MgO [Fm-3m], interstitial H next to interstitial H, charge +1, spin 1/2, about D2h symmetry, nucleus: Mg with 2 H at 1.91 Å and 4 O at 1.95 to 2.07 Å, 2.51 Å from the atom with the most spin, mean of 2 alike by HSE06 hybrid DFT (remark: this charge is never the stable one; the isotropic part lacks core polarization) => ²⁵Mg A-tensor eigenvalue closest to zero -16.7 MHz, ²⁵Mg HFC principal component A_ii (middle in magnitude) -16.8 MHz, ²⁵Mg HFC principal component A_ii (largest in magnitude) -22.1 MHz